Computed values

When ZnWN2 in P63mc (at 10 GPa) is calculated with PBEsol, the N(E) within ~0.2 eV of E_F is 0.031 states/eV per atom.
When FeRbF6 in No. 148 is calculated with HSE06, the calculated bandgap is 3.5 eV.
We ran HSE06 on SbTaO4 in No. 36 and found that its calculated bandgap is 3.8 eV. Measurements on SbTaO4 (phase not stated) find a band gap of 3.7 eV (powder).
When ZnNiPt2 in No. 139 (AFM, alternating (110) planes) is calculated with PBEsol, the N(E) within ~0.4 eV of E_F is 0.952 states/eV per atom, the maximum site-projected spin moment is 0.655 μ_B and the relative energy E_rel (FM-initialized state taken as zero) is 4.94 meV per Ni atom.
When Al2Ga2B3N7 in No. 44 is calculated with PBEsol, the K_0 is 255 GPa.
When HfSe3 in Cmcm (+1% biaxial strain in the (010) plane) is calculated with rev-vdW-DF2, the N(E) within ~0.2 eV of E_F is 0.094 states/eV per atom, the strain energy is 1.553 meV atom⁻¹ and the avg. in-plane stress (+ = tension) is 1.181 GPa.
We ran r²SCAN on Tl2NiF6 in No. 164 (lattice parameters set to PdTl2F6 values) and found that its calculated bandgap is 1.5 eV.
We ran PBEsol on ZnAu2SiSe4 in No. 31 (-3% strain along [001], no Poisson relaxation) and found that its calculated smallest valence-to-conduction band gap at the same k-point is 0.776 eV.
We ran PET-OMAD-S (machine-learned potential) on InPdLa in No. 187 (remark: doubtful: it relaxed to a cell whose proportions differ from the given one's by over 8%) and found that its C11 is 104.6 GPa, its C12 is 113.1 GPa, its C13 is 49.69 GPa, its C33 is 58.07 GPa and its C44 is 21.13 GPa.
We ran PBEsol on ScCdMgN in No. 160 and found that its calculated bandgap is 0.0 eV.
When Cu2O (cuprous oxide) in No. 74 is calculated with LAK (remark: doubtful: the gap is so narrow that the bands may be crossed or inverted), the calculated smallest valence-to-conduction band gap at the same k-point is 0.384 eV. In experiments on Cu2O (Pn-3m), the band gap is 2.17 eV (0 K, direct).
When ZrTiTe4 in P2/m (-1% uniaxial strain along [001]) is calculated with r²SCAN+D3(BJ) (remark: doubtful), the N(E) within ~0.2 eV of E_F is 0.300 states/eV per atom.
We ran r²SCAN+rVV10 on Mn2Ba3O3S4 in No. 173 (lattice parameters set to Ba3V2O3S4 values) and found that its calculated bandgap is 0.0 eV.
When AuPd4In in Cmmm is calculated with HSEsol, the volume is 16 Å³ per atom.
When D019 SnV3 in No. 194 is calculated with MACE-MPA-0 (machine-learned potential), the E_form is 0.0 eV per atom. In the lab, SnV3 (cubic, Pm-3n) shows a formation enthalpy of -66.9 kJ/mol (298 K).
We ran rVV10 on C6H2Br2N2O in No. 19 (pressurized to 2 GPa) and found that its conduction-band effective mass is 3.54 m0.
When Al2Ga6P5Sb3 in No. 160 (biaxially strained by -1.6% in the (11-20) plane) is calculated with r²SCAN, the strain energy is 5.878 meV atom⁻¹ and the avg. in-plane stress (+ = tension) is -2.500 GPa.
We ran r²SCAN on FeW3S4 in No. 2 and found that its volume is 17 Å³ per atom.
When Sr2YRuO6 (strontium yttrium ruthenate) in No. 123 is calculated with SevenNet-0 (machine-learned potential), the lowest ω_opt(Γ) (< 0 if imaginary) is -183.1 cm-1.
When Al6CuNiMo2 in No. 38 is calculated with PBEsol, the volume is 14 Å³ per atom.
When Mo2SnSe8 in No. 164 is calculated with rVV10, the E_form is 0.0 eV per atom.
We ran PET-OMat-S (machine-learned potential) on Ga2Cu2La in No. 129 and found that its K_0 is 82 GPa.
We ran PBEsol on AlFeCo2 in No. 225 (biaxially strained by +1.6% in the (110) plane) and found that its volume is 11 Å³ per atom.
We ran r²SCAN+rVV10 on PtHfS4 in No. 10 and found that its avg. NN distance at the Hf site (6 neighbors) is 2.533 angstrom.
When MgYCu4 in F-43m is calculated with LDA, the volume is 14 Å³ per atom.
When ZnHg3Se4 in No. 38 (biaxially strained by +0.5% in the (100) plane) is calculated with SOGGA, the strain energy is 0.315 meV atom⁻¹ and the avg. in-plane stress (+ = tension) is 0.411 GPa.
We ran PBEsol on Sb2TeO6 in No. 64 and found that its calculated smallest valence-to-conduction band gap at the same k-point is 1.003 eV.
When FeTiBC in No. 129 is calculated with PBEsol (remark: not the ground state), the N(E) within ~0.2 eV of E_F is 0.372 states/eV per atom, the spin polarization around the Fermi energy is -14.17 %, the maximum site-projected spin moment is 1.430 μ_B, the magnetocrystalline anisotropy energy (positive for an easy axis) is 0.047 meV atom⁻¹, the K_u is 0.785 MJ/m³ and the atomic orbital magnetic moment (most magnetic element) is 0.040 μ_B.
We ran MACE-MPA-0 (machine-learned potential) on Ag4Au2Pt in No. 65 and found that its volume is 18 Å³ per atom.
When Pb3Si3N8 in No. 174 (biaxially strained by -1.6% in the (0001) plane) is calculated with PBEsol0, the calculated smallest valence-to-conduction band gap at the same k-point is 2.114 eV.
When Na2CsAsO4 in No. 121 is calculated with MACE-MPA-0+D3(BJ) (machine-learned potential), the lowest ω_opt(Γ) (< 0 if imaginary) is 82.65 cm-1.
When Ga4BAs3Sb2 in No. 8 is calculated with HSE06, the calculated smallest valence-to-conduction band gap at the same k-point is 1.118 eV.